We ran r²SCAN on HSE06 geometries on the Zr_Hf–C_O complex in ferroelectric orthorhombic HfO2 (charge -1, spin 1/2, on the O site with 4 Hf at a mean 2.18 Å, about C1 symmetry, nucleus: O with 3 Hf at 2.02 to 2.16 Å, 2.84 Å from the atom with the most spin) (remark: this charge is never the stable one; the electron may be partly the host's own; in a test radical the isotropic part was over 25% off the all-electron value) and found that its isotropic ¹⁷O hyperfine coupling a is -7.00 MHz and its axial ¹⁷O hyperfine coupling b (A∥ = a + 2b) is -3.06 MHz.

We ran HSE06 hybrid DFT on the Y_Zr–La_Zr complex in ZrHfO4 (Pc) (polar orthorhombic phase, Hf and Zr in alternate (001) planes, charge -1, spin 1/2, about C1 symmetry, nucleus: O with 1 Zr at 2.12 Å, 2 Hf at 2.13 to 2.24 Å and 1 La at 2.44 Å, 4.64 Å from the atom with the most spin) (remark: this charge is never the stable one) and found that its isotropic ¹⁷O hyperfine coupling a is -3.81 MHz, its axial ¹⁷O hyperfine coupling b (A∥ = a + 2b) is -2.90 MHz, its quadrupole coupling eQVzz/h of ¹⁷O is -1.58 MHz, its field-gradient asymmetry η is 0.77, its net spin on the atom (in its Voronoi cell) is 0.016 electrons and its net s spin on the atom (in its PAW sphere) is 0.001 electrons.